Calculated properties

Task: estimate the PET-OMAD-S (machine-learned potential) result for ordered Ge0.75Sn0.25Se0.5Te0.5 (#123) (remark: without LO-TO splitting).
Answer: highest Γ-point phonon frequency 153 cm^-1